Computed values

compound & space group & theory & result \\
\hline
Na2NpTeO7 & Ama2 & DFT-r2SCAN & electron occupation of the 5p subshell per tellurium atom 1.2; band center ε_5p − E$_{VBM}$ of occupied Te states -5.81 eV; electron occupation of the 2p subshell per oxygen atom 4.8; band center ε_2p − E$_{VBM}$ of occupied O states -2.80 eV \\
Sr$_{2}$TiRh$_{4}$As$_{3}$ & P$\bar{4}$m2, #115 & DFT-r2SCAN & electron occupation of the 4p subshell per arsenic atom 3.8; As 4p-band center vs. E$_{F}$ (occupied states) -4.17 eV \\
W$_{5}$MnIr$_{6}$ & Immm, #71 & DFT-r2SCAN & electron occupation of the 5d subshell per tungsten atom 4.9; W 5d-band center vs. E$_{F}$ (occupied states) -3.34 eV; electron occupation of the 3d subshell per manganese atom 5.6; Mn 3d-band center vs. E$_{F}$ (occupied states) -2.75 eV; electron occupation of the 5d subshell per iridium atom 7.9; Ir 5d-band center vs. E$_{F}$ (occupied states) -3.68 eV \\
Ba$_{2}$CuAsP & Cmc2$_{1}$, #36 & r2SCAN+rVV10 & electron occupation of the 5p subshell per barium atom 6.0; Ba 5p-band center vs. E$_{F}$ (occupied states) -13.16 eV; electron occupation of the 3d subshell per copper atom 9.7; Cu 3d-band center vs. E$_{F}$ (occupied states) -2.86 eV; electron occupation of the 4s subshell per arsenic atom 1.8; As 4s-band center vs. E$_{F}$ (occupied states) -9.63 eV \\